Computed values

## β-PdBi2
r2SCAN+rVV10 results
theoretical band gap: 0.0 eV
lab value: band gap = 0 eV (β, a metal, no gap)

## Fe3Co4Al in P4/mmm
r2SCAN results
bulk modulus: 203 GPa

## La3Co4Si2B2Br in Amm2
PBEsol results
bulk modulus: 89 GPa

## Ba3HfTi2N6 (001) in C2/m
RPBE results
remark: on (001), C next to Ba, H to Ba and N
barrier to splitting gaseous CH4 in RPBE: 0.66 eV
transition-state energy for splitting CH4 in RPBE: 0.66 eV

## La5Se2S5 in C2/m
r2SCAN results
net moment: 0.0 μB/atom

## NaYSiO4 in Pnma, fluorine-for-oxygen substitution (F_O)
the study of a defect in HSE06 (on r2SCAN's structures) results
dopant donor level below the conduction-band bottom, by HSE06: 1.46 eV
defect's acceptor level by HSE06, above the valence-band top: 4.61 eV
defect's deepest level by HSE06, from the nearer band edge: 1.46 eV

## Ba3BiO5 in P4/m
r2SCAN+rVV10 results
net moment: 0.0 μB/atom

## W(N3)6 in P-3
HSE06+D3 results
net moment: 0.0 μB/atom

## SrY2Te4 in I-42d, neutral yttrium vacancy (V_Y)
r2SCAN+rVV10 results
change of the net moment by a vacancy: 1 μB

## GeB4O7 in P2/c
r2SCAN results
theoretical least direct gap: 3.66 eV

## Hf(CN2)2 in Pbcn
r2SCAN results
bulk modulus: 57 GPa

## SrSiO2(OH)2 in Cc
HSE06 with spin-orbit coupling where it matters, over all directions results
mean electron mass: 0.45 m_e

## Be2NiAl2GeO8 (100) in Pmc2_1
r2SCAN+U results
surface energy: 1.6 J/m2

## LaRu2P2 in I4/mmm
r2SCAN results
density: 7.52 g/cm³
energy above competing phases: -86 meV/atom
cohesive energy: 5.81 eV/atom
states at Fermi level: 0.55 per eV per atom

## Ba5Ru4O15 in R-3m
r2SCAN results
bulk modulus: 109 GPa

## LiCoGe2 in Fm-3m
r2SCAN results
volume: 13 Å³/atom

## Mn23B2C4 in Imm2
r2SCAN results
remark: the magnetic order is undecided
largest atomic moment: 3.57 μB
magnetisation: 0.02 T
size of the spin polarisation at Fermi level: 1 %

## Pt4Cu3 in P6_3/mmc
r2SCAN results
density: 16.60 g/cm³
cohesive energy: 5.07 eV/atom
states at Fermi level: 0.634 per eV per atom

## BiIn2O3F3 in P2_1/c, hydrogen interstitial (H_i)
a hydrogen-like model (on r2SCAN's band mass) results
remark: a hydrogen-like estimate
defect's donor level by DD-RSH-CAM, below the conduction-band bottom: 0.01 eV
defect's deepest level by DD-RSH-CAM, from the nearer band edge: 0.01 eV

## Ti16Ru15Te (110) in Fm-3m
r2SCAN results
surface energy: 2.4 J/m2

## Ti2Ag2Al (001) in I4/mmm, slab: large
r2SCAN results
adsorption energy of F by r2SCAN: -0.47 eV

## Rb7InTe4 in R-3m
HSE06 results
theoretical least direct gap: 2.21 eV
theoretical band gap with spin-orbit coupling: 2.07 eV

## Mg4W3TeO16 in P2
r2SCAN results
electronic permittivity by r2SCAN: 3.97

## CaYAlGeO6 in Pc
r2SCAN results
density: 5.25 g/cm³
cohesive energy: 6.13 eV/atom

## HgNbO3 in Pm-3m
r2SCAN results
shear modulus: 66 GPa
Young's modulus: 179 GPa

## TeSO5 in P2_12_12_1
r2SCAN+rVV10 results
net moment: 0.0 μB/atom

## NiGe2 in Fm-3m
r2SCAN results
density: 7.38 g/cm³
energy above competing phases: 59 meV/atom
cohesive energy: 4.24 eV/atom
states at Fermi level: 0.34 per eV per atom

## AlSiS3 in R-3, scheme: MBD-FI, parts: layers
HSE06+TS results
exfoliation energy in HSE06+TS: 23.0 meV/Å²

## MoTc2Si in Fm-3m
r2SCAN results
density: 9.55 g/cm³
energy above competing phases: 15 meV/atom
cohesive energy: 6.01 eV/atom
states at Fermi level: 0.45 per eV per atom

## La12Sn3TcO24 in R-3
r2SCAN results
density: 6.00 g/cm³
energy above competing phases: 150 meV/atom
cohesive energy: 6.37 eV/atom

## RbLi2Sc3O6 (0001) in P-3m1
band alignment in G0W0 (on r2SCAN's bands) results
ionisation energy by G0W0 at the most stable face: 2.39 eV
electron affinity by G0W0: -3.57 eV

## Sc2Th2O7 in Fd-3m
r2SCAN results
shear modulus: 94 GPa
Young's modulus: 242 GPa